Calculated properties

Task: estimate the r2SCAN+rVV10 result for YTh<sub>2</sub>Sn<sub>2</sub>S<sub>3</sub> in I4/mmm, no. 139.
Answer: bulk modulus 89 GPa

Q: What does linear response in r2SCAN give for LaRhSi in P2<sub>1</sub>3, no. 198 (spin-orbit: if heavy)?
A: The electron-phonon coupling λ is 0.32.

Q: What does r2SCAN+rVV10 give for CdTiSnS<sub>4</sub>Cl<sub>2</sub> in P3m1, no. 156?
A: The shear modulus is 19 GPa and the Young's modulus is 48 GPa.

Q: What does DFT-r2SCAN give for ordered In<sub>0.25</sub>Al<sub>0.75</sub>As (110) in I-42m, no. 121?
A: The surface energy is 0.8 J/m2.

Task: estimate the DFT-r2SCAN result for Fe<sub>2</sub>NiBe<sub>2</sub>Ga in P4/mmm, no. 123.
Answer: largest atomic moment 2.60 μB, magnetisation 0.00 T, size of the spin polarisation at Fermi level 0.00 % and lead of parallel spins over the best other order -37 meV per magnetic atom

Q: What does DFT-HSE06 give for Cs3KSe4 in Immm?
A: The complexity factor of the holes in HSE06 is 1.5, the hole mass in HSE06, in the lightest direction is 1.57 mₑ, the hole mass in HSE06, in the heaviest direction is 6.65 mₑ, the least vertical distance from the holes' band to the next, near its edge, in HSE06 is 0.06 eV, the assured complexity factor of the holes in HSE06 is 1.5 and the assured density-of-states mass of the holes in HSE06 is 3.95 mₑ.

Q: What does r2SCAN+rVV10 give for YBiO3 in P4/nmm?
A: The magnetic moment is 0.0 μB/atom.

Q: What does r2SCAN, averaged at 300 K, over all directions give for θ-Al<sub>2</sub>O<sub>3</sub> in C2/m, no. 12?
A: The mean hole mass is 3.22 mₑ.